DFT results

Task: estimate the PET-OMat-S (machine-learned potential) result for a Sn-on-In substitution (Sn_In) in tetragonal indium(III) phosphide (InP) in I-4m2 (-0.5% biaxial strain in the (001) plane, 1/16 doping).
Answer: ΔE_sub 0.47 eV

Q: What does DFT (PBE) give for a Nb-on-Sn substitution (Nb_Sn) (site 1 of 2) in rhombohedral LiSbSn2O6 in R3 (1 out of 6)?
A: The ΔE_sub is -2.75 eV.

Q: What does SevenNet-0 (machine-learned potential) give for a F-on-N substitution (F_N) (site 4 of 4) in orthorhombic TaNb5N6 in Pmm2 (1 out of 12)?
A: The ΔE_sub is 0.26 eV.

Q: What does optB88-vdW give for Hf substituting for Zr in B33 ZrNi in Cmcm (1 in 12) (remark: doubtful: it includes the strain energy of another functional's geometry)?
A: The ΔE_sub is -0.23 eV.

Q: What does LAK give for Pb substituting for Ta (3-fold site) in Ta2NbN3 in P-6 (1 in 12) (remark: doubtful: it includes the strain energy of another functional's geometry)?
A: The ΔE_sub is 6.07 eV.

Task: estimate the MACE-MPA-0 (machine-learned potential) result for an In-on-Pt substitution (In_Pt) in rhombohedral CdPtF6 in R-3 (1 out of 4).
Answer: ΔE_sub -3.92 eV

Q: What does DFT (PBEsol) give for a Sb-on-S substitution (Sb_S) in cinnabar (mercuric sulfide) in P3_221 (1 out of 12) (remark: doubtful)?
A: The ΔE_sub is 1.24 eV.

Task: estimate the DFT-LDA result for a S-on-P substitution (S_P) in orthorhombic ordered AlP0.25As0.75 in Pmm2 (-2.4% biaxial strain in the (001) plane, 1/4 doping) (remark: doubtful: it includes the strain energy of another functional's geometry).
Answer: ΔE_sub 0.22 eV

Task: estimate the PET-OMat-S (machine-learned potential) result for a Mn-on-Ni substitution (Mn_Ni) in cubic NiTi2 in Fm-3m (1 out of 8).
Answer: ΔE_sub 0.01 eV

Q: What does rVV10 give for Sn substituting for Ge (site 4 of 8) in Ge4Si3 in Cm (1 in 24) (remark: doubtful: it includes the strain energy of another functional's geometry)?
A: The ΔE_sub is 0.36 eV.

Task: estimate the DFT (PBEsol) result for P substituting for C in HfZrC2 in R-3m (1 in 14) (remark: doubtful).
Answer: ΔE_sub 0.16 eV

Task: estimate the PET-OMAD-S (machine-learned potential) result for Sn substituting for Ti in Ti2AlN in P63/mmc (1 in 16).
Answer: ΔE_sub 3.96 eV

Task: estimate the DFT (PBEsol) result for a Ge-on-As substitution (Ge_As) in tetragonal aluminum arsenide (AlAs) in I-4m2 (-1% biaxial strain in the (001) plane, 1/27 doping) (remark: doubtful).
Answer: ΔE_sub 1.88 eV

Q: What does rev-vdW-DF2 give for a Sb-on-Mo substitution (Sb_Mo) (site 1 of 3) in monoclinic ordered W0.25Mo0.75S1.25Se0.75 in Cm (1 out of 6) (remark: doubtful: it includes the strain energy of another functional's geometry)?
A: The ΔE_sub is 5.29 eV.

Q: What does DFT (PBEsol) give for Fe substituting for Ga in In2GaAlN4 in P21 (1 in 4)?
A: The ΔE_sub is 2.08 eV.

Q: What does PBE+D3(BJ) give for an I-on-Te substitution (I_Te) (9-fold site) in trigonal TaW3S6Te2 in P3m1 (1 out of 6)?
A: The ΔE_sub is -0.27 eV.